interstitial O near the interface of SiO2 with the polar 4H-SiC faces, (0001) and (000-1) (2.2 Å into the 4H-SiC from interface 2, the C face, (000-1), of 4H-SiC against SiO2, bonded to 3 Si at charge +2, bonded to 1 C + 2 Si at charge -2) was studied in HSE06 hybrid DFT (remark: one site in one model; shallow levels aren't counted; includes a wider rearrangement of the stack; involves a charge that breaks a bond of the interface's own; the defect moves or rebonds away from this site; its depth differs with its charge), where its stable charge state q at EF = EV (4H-SiC) equals 2 e and its stable charge q for a Fermi energy at the 4H-SiC conduction-band edge equals -2 e.